Computed values

cubic AlP, Al-site Rh by r2SCAN meta-GGA -> closest rhodium–phosphorus distance, charge state +2 2.30 Å, Rh off-site displacement, q = +2 0.05 Å, closest rhodium–phosphorus distance, charge state +1 2.31 Å, Rh off-site displacement, q = +1 0.05 Å